monoclinic InScO3 (C2/m) by SevenNet-l3i5 (machine-learned potential) → Voigt–Reuss–Hill shear modulus 33.56 GPa, E_Hill 92.96 GPa
delta-titanium hydride (Fm-3m) by PET-MAD-S 1.6 (machine-learned potential) (remark: doubtful: the cell is unstable against strain in DFT) → Voigt–Reuss–Hill shear modulus 24.88 GPa, E_Hill 69.68 GPa, elastic tensor component C11 133.7 GPa, elastic tensor component C12 107.8 GPa, elastic tensor component C44 38.47 GPa, VRH Poisson's ratio 0.400
rhombohedral CaZnFe4O8 (R3m) by rigid-ion Morse (force field) → Voigt–Reuss–Hill shear modulus 63.04 GPa, E_Hill 169.5 GPa, elastic tensor component C11 278.2 GPa, elastic tensor component C12 130.5 GPa, elastic tensor component C13 130.2 GPa, elastic tensor component C33 292.5 GPa
ScYN2 (P4/mmm) by DFT-PBE → Voigt–Reuss–Hill shear modulus 132.7 GPa, E_Hill 317.4 GPa, elastic tensor component C11 351.6 GPa, elastic tensor component C12 78.15 GPa, elastic tensor component C13 89.59 GPa, elastic tensor component C33 346.6 GPa